Computed values

| compound | case | method | remark | O 1s core ionization energy (relative to the vacuum level of the surface with no adsorbate, calibrated using one experimental peak) [eV] | O 1s core-level shift with respect to the substrate line [eV] |
|---|---|---|---|---|---|
| amorphous SiO2 surface with OH at an areal density of 4.1 nm⁻² | surface O atom (bonded to Si, and to In of the adsorbate; 1.6 Å below the adsorbate-free surface's top heavy atom) beside the adsorbed product of the step O-H* + (O)2InMe* → (O)3In* + CH4 (earlier: InMe3 binds at O-H and loses Me as CH4, then the grafted group loses Me as CH4 to another O-H), at a coverage of 0.69/nm² | HSE06 ΔSCF on r2SCAN+rVV10 geometries | its lab check passed, but had no case like this; one small patch, and a learned potential made the glass; the surface is metastable, as it has a lower form; the product may have lower forms | 536.70 | -1.47 |